At the HSE06 on r²SCAN geometries level, a Zn atom (with a share of the trapped electrons; neighbours O at 2.03, 2.09 and 2.36 Å; nearest metal Zn at 2.40 Å; 2.82 Å from the defect) at an O vacancy holding one H (charge -1; as H on metal; the missing O was bonded to 2 Ga and 2 Zn; nearest metals Ga at 1.7 Å, Zn at 2.1 Å, Ga at 2.3 Å, Zn at 2.4 Å and Zn at 2.8 Å) in non-crystalline Ga-Zn oxide of metal composition Ga:Zn = 1:1 (remark: such values missed their lab check; a learned potential made the glass; it may ionize in a larger cell; metals trap two of the electrons) shows a QCC C_Q for Zn-67 of 38.9 MHz and a η_Q of 0.36.

According to HSE06 on r²SCAN geometries, a Zn atom (neighbours O at 1.86, 1.95, 1.96 and 2.10 Å; nearest metal Zn at 2.62 Å; 2.49 Å from the defect) at interstitial H (charge +1; as a hydroxyl; nearest metals Zn at 2.4 Å, Zn at 2.5 Å, Zn at 2.6 Å, Zn at 2.8 Å and Zn at 2.8 Å) in non-crystalline Ga-Zn oxide of metal composition Ga:Zn = 1:5 (remark: such values missed their lab check; a learned potential made the glass) has a QCC C_Q for Zn-67 of 26.1 MHz and a η_Q of 0.55.

According to LAK on r²SCAN geometries, a Zn atom (bonded to 4 O; 3.98 Å from the defect) at an O vacancy holding two H (charge 0; as two H on metals; the missing O was bonded to 2 Ga and 1 Zn; nearest metals Ga at 1.7 Å, Zn at 1.8 Å, Ga at 2.1 Å, Ga at 3.0 Å and Ga at 3.3 Å) in non-crystalline Ga-Zn oxide of metal composition Ga:Zn = 2:1 (remark: such values missed their lab check; a learned potential made the glass) has a QCC C_Q for Zn-67 of 32.0 MHz.

According to r²SCAN, a Zn atom (bonded to 5 O at 1.94 to 2.35 Å) in amorphous indium gallium zinc oxide with an atomic ratio of In:Ga:Zn = 1:3:2 (defect-free, quenched sample 6) (remark: such values missed their lab check; a learned potential made the glass) has a QCC C_Q for Zn-67 of -9.0 MHz and a η_Q of 0.36.

At the HSE06 on r²SCAN geometries level, a Zn atom (bonded to 3 O; to 4 O without the defect; 1.60 Å from the defect) at an O vacancy with one H 3.4 Å away (charge -1; as H on metal; the missing O was bonded to 3 In and 1 Zn; the metals nearest to the vacant site are Zn at 1.6 Å, In at 1.9 Å, In at 1.9 Å, In at 2.8 Å and In at 3.4 Å) in non-crystalline In-Zn oxide of metal composition In:Zn = 1:1 (remark: such values missed their lab check; a learned potential made the glass; it may ionize in a larger cell; metals trap two of the electrons, and in HSE06 such forms are almost never as stable as charge +1) shows a QCC C_Q for Zn-67 of -16.9 MHz.

According to HSE06 on r²SCAN geometries, a Zn atom (bonded to 4 O; 2.62 Å from the defect) at an O vacancy holding one H (charge -1; as H on metal; the missing O was bonded to 1 Ga and 3 Zn; nearest metals Zn at 1.5 Å, Ga at 1.7 Å, Zn at 2.0 Å, Zn at 2.3 Å and Ga at 3.5 Å) in amorphous indium gallium zinc oxide with an atomic ratio of In:Ga:Zn = 1:3:6 (remark: such values missed their lab check; a learned potential made the glass; metals trap two of the electrons, and in HSE06 such forms are almost never as stable as charge +1) has a QCC C_Q for Zn-67 of 22.2 MHz.

According to r²SCAN, a Zn atom (bonded to 3 O and 1 H; to 4 O without the defect; 1.65 Å from the defect) at an O vacancy holding one H (charge -1; as H on metal; the missing O was bonded to 1 Ga and 3 Zn; nearest metals Ga at 1.7 Å, Zn at 1.9 Å, Zn at 2.1 Å, Zn at 2.3 Å and Ga at 3.5 Å) in non-crystalline Ga-Zn oxide of metal composition Ga:Zn = 1:2 (remark: such values missed their lab check; a learned potential made the glass; metals trap two of the electrons, and in HSE06 such forms are almost never as stable as charge +1) has a QCC C_Q for Zn-67 of 14.0 MHz and a η_Q of 0.13.

At the HSE06 on r²SCAN geometries level, a Zn atom (bonded to 4 O; 3.79 Å from the defect) at an O vacancy (charge 0; the missing O was bonded to 1 In, 1 Ga and 2 Zn; nearest metals Zn at 1.6 Å, Zn at 1.6 Å, In at 2.0 Å, Ga at 2.3 Å and Zn at 3.3 Å) in amorphous indium gallium zinc oxide with an atomic ratio of In:Ga:Zn = 2:1:3 (remark: such values missed their lab check; a learned potential made the glass) shows a QCC C_Q for Zn-67 of 19.4 MHz.

At the r²SCAN level, a Zn atom (bonded to 4 O; 3.70 Å from the defect) at an O vacancy holding one H (charge +1; as H on metal; the missing O was bonded to 2 In and 2 Zn; nearest metals Zn at 1.9 Å, In at 2.3 Å, Zn at 2.6 Å, In at 2.7 Å and Zn at 3.1 Å) in non-crystalline In-Zn oxide of metal composition In:Zn = 1:2 (remark: such values missed their lab check; a learned potential made the glass) shows a QCC C_Q for Zn-67 of 15.1 MHz and a η_Q of 0.88.

At the r²SCAN level, a Zn atom (bonded to 4 O; 2.87 Å from the defect) at interstitial H (charge -1; as H on metal; nearest metals In at 1.8 Å, Zn at 1.8 Å, Zn at 2.8 Å, Zn at 2.9 Å and Zn at 3.0 Å) in non-crystalline In-Zn oxide of metal composition In:Zn = 1:5 (remark: such values missed their lab check; a learned potential made the glass; usually not the lowest form at this charge; the sign means little, as η is near 1) shows a QCC C_Q for Zn-67 of 15.7 MHz and a η_Q of 0.98.

At the HSE06 on r²SCAN geometries level, a Zn atom (bonded to 3 O and 1 H; to 4 O without the defect; 1.91 Å from the defect) at an O vacancy holding two H (charge +2; as one H on metal and a hydroxyl; the missing O was bonded to 4 Zn; nearest metals Zn at 1.9 Å, Zn at 1.9 Å, Zn at 2.1 Å, Zn at 3.2 Å and Zn at 3.4 Å) in non-crystalline In-Zn oxide of metal composition In:Zn = 1:3 (remark: such values missed their lab check; a learned potential made the glass) shows a QCC C_Q for Zn-67 of 27.0 MHz.

According to LAK on r²SCAN geometries, a Zn atom (neighbours O at 1.94, 2.03 and 2.05 Å; H at 1.64 Å; nearest metal Ga at 3.15 Å; 1.64 Å from the defect) at interstitial H (charge -1; as H on metal; nearest metals Zn at 1.6 Å, Ga at 1.9 Å, Ga at 3.0 Å, Ga at 3.1 Å and Ga at 3.2 Å) in amorphous In-Ga-Zn oxide (In:Ga:Zn = 1:2:1) (remark: such values missed their lab check; a learned potential made the glass; usually not the lowest form at this charge) has a QCC C_Q for Zn-67 of 11.3 MHz and a η_Q of 0.39.